Calculated properties

Calculations on the (0001) surface of lithium rhenium nitride LiReN2 (space group No. 194) with r2SCAN meta-GGA (remark: may be polar) yield a surface energy σ of 2.66 J/m^2. With r2SCAN+rVV10, we obtain for Y3AsTe3 (space group No. 214) a magnetization M of 0.00 μ_B/atom. Calculations on ReMo2Ti2ScCu12Cs6Te8Se12S4 (space group No. 5) with HSE06 hybrid DFT yield a calculated direct band gap of 0.74 eV and a calculated band-gap energy (incl. SOC) of 0.69 eV. Calculations on Sn7PdSi16O48 (space group No. 3) with r2SCAN meta-GGA yield a magnetization M of 0.00 μ_B/atom. With r2SCAN meta-GGA, we obtain for CaIr (space group P63/mmc) a G of 38 GPa and a tensile modulus of 100 GPa. With r2SCAN+rVV10, we obtain for the scandium zirconium nitride Sc2ZrN2 (space group No. 166) a formation energy from the elements of -1.75 eV/atom. With HSE06+D3, we obtain for Re8AuTe8Se8Cl31 (space group No. 1) a volume of 26.3 Å³/atom. With HSE06, as a correction to r2SCAN+rVV10, we obtain for Cs6Sb2Se7(010) surface (space group No. 2) an IP (HSE06) of 3.33 eV and an electron affinity χ of the lowest-energy surface calculated with HSE06 of 1.27 eV. With HSE06 hybrid DFT, we obtain for CaNaSbO4 (space group No. 14) a calculated direct band gap of 4.68 eV and a calculated band-gap energy (incl. SOC) of 4.60 eV. Calculations on the chromium aluminum silicide CrAlSi (space group No. 43) with r2SCAN meta-GGA yield a volume of 12.7 Å³/atom. With RPBE, we obtain for the (110) surface of copper palladium sulfide Cu4Pd12S7 (space group No. 217) (remark: on the CuPd2 side of (110), nearest to Pd) an activation barrier Ea for dissociating gaseous H2 on the surface, calculated with the RPBE functional of 0.03 eV. With r2SCAN meta-GGA, we obtain for the palladium selenide Pd17Se2 (space group No. 38) a density ρ of 10.63 g/cm³, an E_hull (compound itself excluded from the hull) of 36 meV atom⁻¹, a cohesive energy of 3.99 eV/atom and a DOS at the Fermi level of 1.16 per eV per atom. With HSEsol, we obtain for the zinc gallium tin nitride ZnGa2SnN4 (space group No. 7) a formation energy from the elements of -0.36 eV/atom. With r2SCAN meta-GGA, we obtain for ordered Sc2Se0.5S2.5(11-2) surface (space group No. 12) a surface energy σ of 0.49 J/m^2. Calculations on the barium indium oxide Ba3In2O6 (space group No. 139) with r2SCAN meta-GGA yield a density ρ of 6.41 g/cm³, an E_hull (compound itself excluded from the hull) of -16 meV atom⁻¹ and a cohesive energy of 4.95 eV/atom. Calculations on the iridium silicide IrSi2 (space group No. 164) with r2SCAN meta-GGA yield a B0 of 151 GPa. With r2SCAN meta-GGA, we obtain for the titanium bismuth oxide Ti2BiO (space group No. 63) a formation energy from the elements of -1.36 eV/atom. Calculations on OsSeS(010) surface (space group No. 29) with r2SCAN meta-GGA yield an ionization energy of 5.02 eV. With r2SCAN meta-GGA, we obtain for a neutral O vacancy in CaCdTe2O8 (space group P2/c) a vacancy-induced Δμ_tot of 0.00 Bohr magnetons. With learned potential, on a structure that it relaxed and DFT didn't, we obtain for ordered Hf0.25Ti0.75Si(210) surface (space group No. 6) (slab: large) a ΔE_H* (MLFF energy and relaxation, not DFT-relaxed) of -0.13 eV. Calculations on the (001) surface of potassium sodium gold oxide KNa2AuO2 (space group No. 58) with r2SCAN meta-GGA yield a surface energy σ of 0.60 J/m^2. With r2SCAN, with faces that a learned potential relaxed and DFT didn't, we obtain for Ir (space group No. 12) a formation energy of a 5 nm nanoparticle from MLIP-relaxed slabs (no DFT relaxation) of 0.530 eV/atom. With r2SCAN meta-GGA, we obtain for LiIn (space group Pm-3m) a G of 21 GPa and a tensile modulus of 53 GPa. Calculations on NaLi3CaGd4Mg3Si4O16F8 (space group C2) with HSE06 hybrid DFT yield a volume of 11.4 Å³/atom.